Computed values

| formula | case | theory | remark | energy change on ligand uptake [eV] |
|---|---|---|---|---|
| α-Al2O3(0001) slab with a fluorinated surface holding 15.3 F per nm² | reaction Al* + F* + CH4(g) → Al(CH3)* + HF(g) at a top Al atom (originally bonded to 3 O and 3 F), 1.37 nm² supercell | HSE06-D3(BJ)//r2SCAN+rVV10 | not checked against measurements | 2.79 |